With r²SCAN, we obtain for tetragonal Sr2PdPt3Al4 (space group P-4m2) an interband ε2 (0.5 eV) of 97, an interband ε2 (0.75 eV) of 51, an interband ε2 (1 eV) of 37, an interband ε2 (1.25 eV) of 29, an interband ε2 (1.5 eV) of 19 and an interband ε2 (2 eV) of 13.